First-principles data

Crystal	Space group	Theory	Remark	E_surf [J m-2]
(210) CaPtSi surface	P2₁3	r2SCAN	-	1.3
(210) ZrRhSb surface	F4̄3m	r2SCAN+rVV10	may be polar	2.1